First-principles data

MgBeZn2O4 (I-42m)
functional: GGA-PBEsol
electron effective mass: 0.29 electron masses

Fr2LiScBr2Cl4 (I4/mmm)
functional: r²SCAN
remark: doubtful
electron effective mass: 2.93 electron masses

ordered Sr0.5Ca0.5O (I4_1/amd)
functional: vdW-DF-C09
electron effective mass: 0.52 electron masses

Cs3KAg2As2 (Pm)
functional: HSE
electron effective mass: 0.32 electron masses

LiCa2NS (P4/mmm)
functional: LAK
electron effective mass: 0.42 electron masses

ZnIn2Te2Se2 (C2)
functional: PBEsol+U
electron effective mass: 0.10 electron masses

BeCu2SnSeS3 (P1)
functional: r²SCAN
electron effective mass: 0.18 electron masses

BaMgS2 (Cmcm)
functional: r²SCAN
electron effective mass: 0.49 electron masses

SnHg3S4 (P-43m)
functional: HSE12
electron effective mass: 0.57 electron masses

K3InBr4 (I4/mmm)
functional: DFT-LDA
electron effective mass: 0.41 electron masses

Mg2SeTe (P4/mmm)
functional: MS2
electron effective mass: 0.25 electron masses

Ca2VO3 (C2/m)
functional: HSEsol
electron effective mass: 0.91 electron masses

RbGeH2 (C2)
functional: r2SCAN+SOC
electron effective mass: 0.43 electron masses

Li2RaSiS4 (I-42m)
functional: r2SCAN+D4
electron effective mass: 0.45 electron masses

AlPOTe3 (P1)
functional: mBEEF
electron effective mass: 0.75 electron masses

Cd2Zn3Se3TeS (Cm)
functional: GGA-PBEsol
electron effective mass: 0.08 electron masses